gas-phase reaction MoCl4(thf)2 + SiH4 → MoHCl3(thf)2 + SiH3Cl, thf: tetrahydrofuran by PBE0-D3(BJ) (remark: not checked against measurements) -> reaction enthalpy ΔH_r at T = 298 K 41.2 kJ mol⁻¹, reaction entropy at 298 K and 1 bar 39 J/(mol K)
gaseous Re(OH)⁻, sextet, anion of: hydroxorhenium by ωB97X-D3(BJ) -> harmonic vibrational wavenumber (mode 1 of 3, in increasing order) 460 cm-1, harmonic vibrational wavenumber (mode 2 of 3, in increasing order) 564 cm-1, harmonic vibrational wavenumber (mode 3 of 3, in increasing order) 3852 cm-1
rutile GeO2 (space group P42/mnm), N on O's site, charge +2, spin 1/2, about C1 symmetry, nucleus: Ge with 5 O at 1.83 to 1.91 Å and 1 N at 2.04 Å, 2.04 Å from the atom with the most spin by DFT-HSE06 (remark: this charge is never the stable one; the isotropic part lacks core polarization) -> germanium-73 hyperfine tensor eigenvalue closest to zero 7.83 MHz, germanium-73 hyperfine tensor eigenvalue with the middle absolute value 7.88 MHz, ⁷³Ge A-tensor eigenvalue of largest magnitude 8.45 MHz
Mg + Zr system (two neutral atoms in free space), lowest state found, E_int/V_nn, with V_nn the nuclear repulsion energy by scalar-relativistic r2SCAN (remark: not checked against measurements; r2SCAN's free Zr atom has a configuration that isn't the lowest in CCSD(T)) -> screening function φ(1.5 Å) 0.00326, screening function φ(1.6 Å) 0.00248, screening function φ(1.8 Å) 0.00144, screening function φ(2 Å) 0.000752, screening function φ(2.2 Å) 0.000320, screening function φ(2.4 Å) 4.09e-05